Computed values

* trigonal copper(I) perrhenate (CuReO4) [P3_121], element: O: r²SCAN, with a core hole mean O 1s binding energy with a core hole 530.56 eV, range of the O 1s binding energies over the sites 0.17 eV
* ZrO(SO4) [C2/c], element: O: r²SCAN, with a core hole mean O 1s binding energy with a core hole 530.11 eV, range of the O 1s binding energies over the sites 3.41 eV
* α-silver vanadium trioxide, element: O: r²SCAN, with a core hole mean O 1s binding energy with a core hole 529.09 eV, range of the O 1s binding energies over the sites 0.32 eV
* monoclinic LuO(OH)·H2O [P2_1], element: O: r²SCAN, with a core hole mean O 1s binding energy with a core hole 529.71 eV, range of the O 1s binding energies over the sites 2.73 eV